First-principles data

crystal	symmetry	method	energy of mixing from TlInSe2 and TlGaSe2 in the I4/mcm structure [meV/atom]
Tl$_2$InGaSe$_4$	I-42m	PET-OMAD-S (machine-learned potential)	1.848